HfZrTi2O8 [Pmmm] (+1% biaxial strain in the (001) plane) was studied in GGA-PBE, where its hole eff. mass (directional harmonic avg.) equals 2.468 m_e, its E_strained − E_unstrained equals 3.881 meV per atom and its average in-plane normal stress (+ tensile, − compressive) equals 5.123 GPa.